DFT results

At the PET-MAD-S 1.6 (machine-learned potential) level, orthorhombic TaGaO4 (space group Cmmm, No. 65) (uniaxial strain ε = +2% along [100]) shows a mean κ_lat (T = 300 K) of 15.26 W m⁻¹ K⁻¹ and a Tr(κL)/3 at 300 K with zero isotopic mass variance of 15.29 W m⁻¹ K⁻¹.
At the r²SCAN level, cubic ordered Na2Se0.75S0.25 (space group Pm-3m, No. 221) shows a mean κ_lat (T = 300 K) of 3.691 W m⁻¹ K⁻¹ and a Tr(κL)/3 at 300 K with zero isotopic mass variance of 3.725 W m⁻¹ K⁻¹.
At the PBEsol level, NaBeAs (space group P63/mmc) (remark: doubtful: two programs disagree under PBEsol) shows a mean κ_lat (T = 300 K) of 10.40 W m⁻¹ K⁻¹, a basal-plane (⊥ c) lattice thermal conductivity at T = 300 K of 14.34 W m⁻¹ K⁻¹, a lattice contribution to the c-axis thermal conductivity at 300 K of 2.529 W m⁻¹ K⁻¹ and a Tr(κL)/3 at 300 K with zero isotopic mass variance of 10.40 W m⁻¹ K⁻¹.
According to PET-MAD-S 1.6 (machine-learned potential), tetragonal InBN2 (space group P-4m2, No. 115) (-0.75% isotropic strain within the (110) plane) has a mean κ_lat (T = 300 K) of 31.21 W m⁻¹ K⁻¹, a basal-plane (⊥ c) lattice thermal conductivity at T = 300 K of 32.59 W m⁻¹ K⁻¹, a lattice contribution to the c-axis thermal conductivity at 300 K of 28.46 W m⁻¹ K⁻¹ and a Tr(κL)/3 at 300 K with zero isotopic mass variance of 31.42 W m⁻¹ K⁻¹.
At the r²SCAN level, rhombohedral ordered In0.5Al0.5N (space group R-3m, No. 166) (+1.2% isotropic strain within the (0001) plane) (remark: doubtful) shows a mean κ_lat (T = 300 K) of 10.52 W m⁻¹ K⁻¹, a basal-plane (⊥ c) lattice thermal conductivity at T = 300 K of 9.761 W m⁻¹ K⁻¹, a lattice contribution to the c-axis thermal conductivity at 300 K of 12.04 W m⁻¹ K⁻¹ and a Tr(κL)/3 at 300 K with zero isotopic mass variance of 10.53 W m⁻¹ K⁻¹.
According to PET-MAD-S 1.6 (machine-learned potential), orthorhombic Ga3As2Sb (space group Pmn2_1, No. 31) has a mean κ_lat (T = 300 K) of 19.14 W m⁻¹ K⁻¹ and a Tr(κL)/3 at 300 K with zero isotopic mass variance of 19.49 W m⁻¹ K⁻¹.
At the PET-OMat-S (machine-learned potential) level, Ba2ZrSnO6 (space group Fm-3m) shows a mean κ_lat (T = 300 K) of 7.106 W m⁻¹ K⁻¹ and a Tr(κL)/3 at 300 K with zero isotopic mass variance of 7.179 W m⁻¹ K⁻¹.
Experiment gives Al2O3 (phase not stated) at ambient pressure a thermal conductivity of 36 W/(m K) (alumina). According to PET-OMAD-S (machine-learned potential), θ-Al2O3 (space group C2/m) (at 6 GPa) has a mean κ_lat (T = 300 K) of 41.25 W m⁻¹ K⁻¹ and a Tr(κL)/3 at 300 K with zero isotopic mass variance of 41.34 W m⁻¹ K⁻¹.